| Compound | Symmetry | System | Functional | Remark | Result |
|---|---|---|---|---|---|
| monoclinic gallium oxide | - | pair made of a substitutional Fe impurity at the Ga site and a substitutional Cl impurity at the O site, most stable geometry for each charge state | DFT-HSE06 | the supercell may bias an open shell's anisotropy; not checked against measurements | ε(+1/0) − E_VBM at ΔV/V = -1.5% (hydrostatic) 3.040 eV; ε(+1/0) − E_VBM at ΔV/V = +1.5% (hydrostatic) 2.959 eV; (+1/0) charge transition level above the VBM at -2% biaxial strain in the (001) plane 3.100 eV; (+1/0) charge transition level above the VBM at +2% biaxial strain in the (001) plane 2.791 eV; ε(+1/0) − E_VBM under [100] uniaxial stress at -1% strain 3.013 eV; ε(+1/0) − E_VBM under [100] uniaxial stress at +1% strain 2.983 eV |
| germanium (Ge) | - | In–vacancy pair, most stable geometry for each charge state | DFT-HSE06 | the spin is unsure | ε(0/-1) − E_VBM at ΔV/V = -1.5% (hydrostatic) 0.167 eV; ε(0/-1) − E_VBM at ΔV/V = +1.5% (hydrostatic) 0.164 eV; charge transition level ε(0/-1) relative to the VBM at -2% biaxial strain in the (001) plane, most favorable defect orientation 0.125 eV; charge transition level ε(0/-1) relative to the VBM at +2% biaxial strain in the (001) plane, most favorable defect orientation 0.021 eV; (0/-1) charge transition level above the VBM at -1% strain under uniaxial stress along [110], most favorable defect orientation 0.100 eV; (0/-1) charge transition level above the VBM at +1% strain under uniaxial stress along [110], most favorable defect orientation 0.140 eV |
| rhombohedral LaAlO3 | R-3c | Co on Al's site, in its lowest form at each charge | DFT-HSE06 | rough, as the host's stress is far from linear; the supercell may bias an open shell's anisotropy; a doubtful electronic state; not checked against measurements | ε(+1/0) − E_VBM at ΔV/V = -1.5% (hydrostatic) 0.989 eV; ε(+1/0) − E_VBM at ΔV/V = +1.5% (hydrostatic) 0.976 eV; (+1/0) charge transition level above the VBM at +2% biaxial strain in the (001) plane 0.889 eV; ε(+1/0) − E_VBM under [100] uniaxial stress at -1% strain 0.903 eV; ε(+1/0) − E_VBM under [100] uniaxial stress at +1% strain 0.947 eV |
| baddeleyite-type hafnium oxide | - | pair made of a substitutional Ta impurity at the Hf site and a substitutional La impurity at the Hf site, most stable geometry for each charge state | DFT-HSE06 | the supercell may bias an open shell's anisotropy; its two charges lie on unlike sites or axes; not checked against measurements | ε(+1/0) − E_VBM at ΔV/V = -1.5% (hydrostatic) 0.601 eV; ε(+1/0) − E_VBM at ΔV/V = +1.5% (hydrostatic) 0.636 eV; (+1/0) charge transition level above the VBM at -2% biaxial strain in the (001) plane 0.714 eV; (+1/0) charge transition level above the VBM at +2% biaxial strain in the (001) plane 0.525 eV; ε(+1/0) − E_VBM under [100] uniaxial stress at -1% strain 0.674 eV; ε(+1/0) − E_VBM under [100] uniaxial stress at +1% strain 0.537 eV |
| aluminum nitride (AlN) | - | pair made of a substitutional Sc impurity at the Al site and a substitutional O impurity at the N site, most stable geometry for each charge state | DFT-HSE06 | not checked against measurements | ε(0/-1) − E_VBM at ΔV/V = -1.5% (hydrostatic) 5.233 eV; ε(0/-1) − E_VBM at ΔV/V = +1.5% (hydrostatic) 5.042 eV; (0/-1) charge transition level above the VBM at -2% biaxial strain in the (001) plane 5.370 eV; (0/-1) charge transition level above the VBM at +2% biaxial strain in the (001) plane 4.914 eV; (0/-1) charge transition level above the VBM at -1% strain under uniaxial stress along [100], most favorable defect orientation 5.185 eV; (0/-1) charge transition level above the VBM at +1% strain under uniaxial stress along [100], most favorable defect orientation 5.093 eV |
| zinc oxide (ZnO) | - | pair made of a substitutional In impurity at the Zn site and a substitutional Ag impurity at the Zn site, most stable geometry for each charge state | DFT-HSE06 | its two charges lie on unlike sites or axes; not checked against measurements | ε(+1/0) − E_VBM at ΔV/V = -1.5% (hydrostatic) 0.777 eV; ε(+1/0) − E_VBM at ΔV/V = +1.5% (hydrostatic) 0.773 eV; (+1/0) charge transition level above the VBM at -2% biaxial strain in the (001) plane 0.662 eV; (+1/0) charge transition level above the VBM at +2% biaxial strain in the (001) plane 0.869 eV; (+1/0) charge transition level above the VBM at -1% strain under uniaxial stress along [100], most favorable defect orientation 0.762 eV; (+1/0) charge transition level above the VBM at +1% strain under uniaxial stress along [100], most favorable defect orientation 0.802 eV |
| cubic boron arsenide | - | pair made of a substitutional Be impurity at the B site and As on the B site, most stable geometry for each charge state | DFT-HSE06 | not checked against measurements | ε(0/-1) − E_VBM at ΔV/V = -1.5% (hydrostatic) 1.629 eV; ε(0/-1) − E_VBM at ΔV/V = +1.5% (hydrostatic) 1.621 eV; charge transition level ε(0/-1) relative to the VBM at -2% biaxial strain in the (001) plane, most favorable defect orientation 1.483 eV; charge transition level ε(0/-1) relative to the VBM at +2% biaxial strain in the (001) plane, most favorable defect orientation 1.377 eV; (0/-1) charge transition level above the VBM at -1% strain under uniaxial stress along [110], most favorable defect orientation 1.539 eV; (0/-1) charge transition level above the VBM at +1% strain under uniaxial stress along [110], most favorable defect orientation 1.538 eV |
| sapphire (alumina) | - | pair made of a substitutional Zn impurity at the Al site and a substitutional Ge impurity at the Al site, most stable geometry for each charge state | DFT-HSE06 | the pair may not be bound; its two charges lie on unlike sites or axes; not checked against measurements | ε(0/-2) − E_VBM at ΔV/V = -1.5% (hydrostatic) 6.318 eV; ε(0/-2) − E_VBM at ΔV/V = +1.5% (hydrostatic) 6.024 eV; (0/-2) charge transition level above the VBM at -2% biaxial strain in the (001) plane 6.503 eV; (0/-2) charge transition level above the VBM at +2% biaxial strain in the (001) plane 5.620 eV; (0/-2) charge transition level above the VBM at -1% strain under uniaxial stress along [100], most favorable defect orientation 6.217 eV; (0/-2) charge transition level above the VBM at +1% strain under uniaxial stress along [100], most favorable defect orientation 6.056 eV |
| gallium arsenide (GaAs) | - | pair made of a missing As atom and Ga on the As site, most stable geometry for each charge state | DFT-HSE06 | - | ε(0/-1) − E_VBM at ΔV/V = -1.5% (hydrostatic) 0.553 eV; charge transition level ε(0/-1) relative to the VBM at -2% biaxial strain in the (001) plane, most favorable defect orientation 0.430 eV; (0/-1) charge transition level above the VBM at -1% strain under uniaxial stress along [110], most favorable defect orientation 0.492 eV; (0/-1) charge transition level above the VBM at +1% strain under uniaxial stress along [110], most favorable defect orientation 0.527 eV |
| HZO (HfZrO₄) | Pc, no. 7 | pair made of a substitutional Sc impurity at the Hf site and a substitutional F impurity at the O site, ordered alloy, ground-state structure in each charge state | DFT-HSE06 | the supercell may bias an open shell's anisotropy; not checked against measurements | ε(0/-1) − E_VBM at ΔV/V = -1.5% (hydrostatic) 5.533 eV; ε(0/-1) − E_VBM at ΔV/V = +1.5% (hydrostatic) 5.430 eV; (0/-1) charge transition level above the VBM at +2% biaxial strain in the (001) plane 5.419 eV; ε(0/-1) − E_VBM under [100] uniaxial stress at -1% strain 5.451 eV; ε(0/-1) − E_VBM under [100] uniaxial stress at +1% strain 5.501 eV |
| silicon (Si) | - | pair made of the F interstitial and a substitutional Pt atom, most stable geometry for each charge state | DFT-HSE06 | a charge isn't stable at this strain | ε(+1/0) − E_VBM at ΔV/V = -1.5% (hydrostatic) 0.728 eV; charge transition level ε(+1/0) relative to the VBM at -2% biaxial strain in the (001) plane, most favorable defect orientation 0.494 eV; (+1/0) charge transition level above the VBM at -1% strain under uniaxial stress along [110], most favorable defect orientation 0.639 eV |
| monoclinic zirconia | P2₁/c, no. 14 | pair made of the H interstitial and a substitutional Sc impurity at the Zr site, most stable geometry for each charge state | DFT-HSE06 | the pair may not be bound; not checked against measurements | ε(0/-2) − E_VBM at ΔV/V = -1.5% (hydrostatic) 4.353 eV; ε(0/-2) − E_VBM at ΔV/V = +1.5% (hydrostatic) 4.278 eV; (0/-2) charge transition level above the VBM at +2% biaxial strain in the (001) plane 4.217 eV; ε(0/-2) − E_VBM under [100] uniaxial stress at -1% strain 4.359 eV; ε(0/-2) − E_VBM under [100] uniaxial stress at +1% strain 4.254 eV |
| cubic zinc sulfide | - | substitutional Pb impurity at the Zn site, most stable geometry for each charge state | DFT-HSE06 | not checked against measurements | ε(+2/+1) − E_VBM at ΔV/V = -1.5% (hydrostatic) 0.644 eV; ε(+2/+1) − E_VBM at ΔV/V = +1.5% (hydrostatic) 0.651 eV; (+2/+1) charge transition level above the VBM at -2% biaxial strain in the (001) plane 0.585 eV; (+2/+1) charge transition level above the VBM at +2% biaxial strain in the (001) plane 0.555 eV; ε(+2/+1) − E_VBM under [110] uniaxial stress at -1% strain 0.603 eV; ε(+2/+1) − E_VBM under [110] uniaxial stress at +1% strain 0.621 eV |
| MgO | Fm-3m | Ti on Mg's site next to a vacancy of O, in its lowest form at each charge | DFT-HSE06 | the supercell may bias an open shell's anisotropy; not checked against measurements | ε(0/-1) − E_VBM at ΔV/V = -1.5% (hydrostatic) 6.343 eV; ε(0/-1) − E_VBM at ΔV/V = +1.5% (hydrostatic) 6.223 eV; charge transition level ε(0/-1) relative to the VBM at -2% biaxial strain in the (001) plane, most favorable defect orientation 6.293 eV; charge transition level ε(0/-1) relative to the VBM at +2% biaxial strain in the (001) plane, most favorable defect orientation 6.054 eV; (0/-1) charge transition level above the VBM at -1% strain under uniaxial stress along [110], most favorable defect orientation 6.266 eV; (0/-1) charge transition level above the VBM at +1% strain under uniaxial stress along [110], most favorable defect orientation 6.189 eV |
| zirconium silicate (ZrSiO₄) | I4₁/amd, no. 141 | pair made of a missing O atom and a substitutional P impurity at the Si site, most stable geometry for each charge state | DFT-HSE06 | the supercell may bias an open shell's anisotropy; not checked against measurements | ε(+1/0) − E_VBM at ΔV/V = -1.5% (hydrostatic) 5.513 eV; ε(+1/0) − E_VBM at ΔV/V = +1.5% (hydrostatic) 5.384 eV; (+1/0) charge transition level above the VBM at -2% biaxial strain in the (001) plane 5.461 eV; (+1/0) charge transition level above the VBM at +2% biaxial strain in the (001) plane 5.423 eV; (+1/0) charge transition level above the VBM at -1% strain under uniaxial stress along [100], most favorable defect orientation 5.452 eV; (+1/0) charge transition level above the VBM at +1% strain under uniaxial stress along [100], most favorable defect orientation 5.460 eV |
| rutile GeO2 | P42/mnm | N on O's site next to N on O's site, in its lowest form at each charge | DFT-HSE06 | the supercell may bias an open shell's anisotropy; its two charges lie on unlike sites or axes; not checked against measurements | ε(+2/0) − E_VBM at ΔV/V = -1.5% (hydrostatic) 1.364 eV; ε(+2/0) − E_VBM at ΔV/V = +1.5% (hydrostatic) 1.546 eV; (+2/0) charge transition level above the VBM at -2% biaxial strain in the (001) plane 1.300 eV; (+2/0) charge transition level above the VBM at +2% biaxial strain in the (001) plane 1.668 eV; (+2/0) charge transition level above the VBM at -1% strain under uniaxial stress along [100], most favorable defect orientation 1.444 eV; (+2/0) charge transition level above the VBM at +1% strain under uniaxial stress along [100], most favorable defect orientation 1.493 eV |
| ZnTe | F-43m | Sb on Zn's site, in its lowest form at each charge | DFT-HSE06 | not checked against measurements | ε(+2/+1) − E_VBM at ΔV/V = -1.5% (hydrostatic) 0.098 eV; ε(+2/+1) − E_VBM at ΔV/V = +1.5% (hydrostatic) 0.120 eV; charge transition level ε(+2/+1) relative to the VBM at -2% biaxial strain in the (001) plane, most favorable defect orientation 0.034 eV; charge transition level ε(+2/+1) relative to the VBM at +2% biaxial strain in the (001) plane, most favorable defect orientation 0.024 eV; (+2/+1) charge transition level above the VBM at -1% strain under uniaxial stress along [110], most favorable defect orientation 0.055 eV; (+2/+1) charge transition level above the VBM at +1% strain under uniaxial stress along [110], most favorable defect orientation 0.084 eV |
| alpha-quartz silica | - | pair made of a substitutional S impurity at the O site and a substitutional As impurity at the Si site, most stable geometry for each charge state | DFT-HSE06 | the supercell may bias an open shell's anisotropy; not checked against measurements | ε(+1/0) − E_VBM at ΔV/V = -1.5% (hydrostatic) 4.243 eV; ε(+1/0) − E_VBM at ΔV/V = +1.5% (hydrostatic) 4.132 eV; (+1/0) charge transition level above the VBM at -2% biaxial strain in the (001) plane 4.286 eV; (+1/0) charge transition level above the VBM at +2% biaxial strain in the (001) plane 4.067 eV; (+1/0) charge transition level above the VBM at -1% strain under uniaxial stress along [100], most favorable defect orientation 4.232 eV; (+1/0) charge transition level above the VBM at +1% strain under uniaxial stress along [100], most favorable defect orientation 4.166 eV |
| bromellite (beryllium oxide) | - | pair made of a missing O atom and a substitutional Li impurity at the Be site, most stable geometry for each charge state | DFT-HSE06 | not checked against measurements | ε(+1/0) − E_VBM at ΔV/V = -1.5% (hydrostatic) 4.516 eV; ε(+1/0) − E_VBM at ΔV/V = +1.5% (hydrostatic) 4.640 eV; (+1/0) charge transition level above the VBM at -2% biaxial strain in the (001) plane 4.398 eV; (+1/0) charge transition level above the VBM at +2% biaxial strain in the (001) plane 4.660 eV; (+1/0) charge transition level above the VBM at -1% strain under uniaxial stress along [100], most favorable defect orientation 4.558 eV; (+1/0) charge transition level above the VBM at +1% strain under uniaxial stress along [100], most favorable defect orientation 4.606 eV |
| C-type yttrium oxide | - | pair made of a substitutional Hf impurity at the Y site and a substitutional F impurity at the O site, most stable geometry for each charge state | DFT-HSE06 | the supercell may bias an open shell's anisotropy; not checked against measurements | ε(0/-1) − E_VBM at ΔV/V = -1.5% (hydrostatic) 5.484 eV; ε(0/-1) − E_VBM at ΔV/V = +1.5% (hydrostatic) 5.328 eV; charge transition level ε(0/-1) relative to the VBM at -2% biaxial strain in the (001) plane, most favorable defect orientation 5.476 eV; charge transition level ε(0/-1) relative to the VBM at +2% biaxial strain in the (001) plane, most favorable defect orientation 5.244 eV; (0/-1) charge transition level above the VBM at -1% strain under uniaxial stress along [110], most favorable defect orientation 5.403 eV; (0/-1) charge transition level above the VBM at +1% strain under uniaxial stress along [110], most favorable defect orientation 5.356 eV |
| 4H-silicon carbide | P6₃mc, no. 186 | pair made of a substitutional Mg impurity at the Si site and a substitutional B impurity at the C site, most stable geometry for each charge state | DFT-HSE06 | the pair may not be bound; not checked against measurements | ε(-2/-3) − E_VBM at ΔV/V = -1.5% (hydrostatic) 3.045 eV; ε(-2/-3) − E_VBM at ΔV/V = +1.5% (hydrostatic) 3.014 eV; (-2/-3) charge transition level above the VBM at -2% biaxial strain in the (001) plane 2.899 eV; (-2/-3) charge transition level above the VBM at +2% biaxial strain in the (001) plane 2.955 eV; (-2/-3) charge transition level above the VBM at -1% strain under uniaxial stress along [100], most favorable defect orientation 2.954 eV; (-2/-3) charge transition level above the VBM at +1% strain under uniaxial stress along [100], most favorable defect orientation 2.999 eV |
| hexagonal lanthanum oxide | - | pair made of a substitutional Y impurity at the La site and a substitutional Hf impurity at the La site, most stable geometry for each charge state | DFT-HSE06 | the supercell may bias an open shell's anisotropy; not checked against measurements | ε(0/-1) − E_VBM at ΔV/V = -1.5% (hydrostatic) 4.933 eV; ε(0/-1) − E_VBM at ΔV/V = +1.5% (hydrostatic) 4.850 eV; (0/-1) charge transition level above the VBM at -2% biaxial strain in the (001) plane 4.986 eV; (0/-1) charge transition level above the VBM at -1% strain under uniaxial stress along [100], most favorable defect orientation 4.867 eV; (0/-1) charge transition level above the VBM at +1% strain under uniaxial stress along [100], most favorable defect orientation 4.855 eV |
| cubic scandium oxide | - | pair made of a substitutional Zr impurity at the Sc site and a substitutional F impurity at the O site, most stable geometry for each charge state | DFT-HSE06 | the supercell may bias an open shell's anisotropy; not checked against measurements | ε(0/-1) − E_VBM at ΔV/V = -1.5% (hydrostatic) 5.546 eV; ε(0/-1) − E_VBM at ΔV/V = +1.5% (hydrostatic) 5.457 eV; charge transition level ε(0/-1) relative to the VBM at -2% biaxial strain in the (001) plane, most favorable defect orientation 5.504 eV; charge transition level ε(0/-1) relative to the VBM at +2% biaxial strain in the (001) plane, most favorable defect orientation 5.352 eV; (0/-1) charge transition level above the VBM at -1% strain under uniaxial stress along [110], most favorable defect orientation 5.506 eV; (0/-1) charge transition level above the VBM at +1% strain under uniaxial stress along [110], most favorable defect orientation 5.468 eV |
| cubic boron nitride | - | substitutional Mg impurity at the B site, most stable geometry for each charge state | DFT-HSE06 | a charge isn't stable at this strain; not checked against measurements | ε(+1/0) − E_VBM at ΔV/V = -1.5% (hydrostatic) -0.010 eV; ε(+1/0) − E_VBM at ΔV/V = +1.5% (hydrostatic) -0.009 eV; charge transition level ε(+1/0) relative to the VBM at -2% biaxial strain in the (001) plane, most favorable defect orientation -0.061 eV; charge transition level ε(+1/0) relative to the VBM at +2% biaxial strain in the (001) plane, most favorable defect orientation -0.139 eV; (+1/0) charge transition level above the VBM at -1% strain under uniaxial stress along [110], most favorable defect orientation -0.070 eV; (+1/0) charge transition level above the VBM at +1% strain under uniaxial stress along [110], most favorable defect orientation -0.038 eV |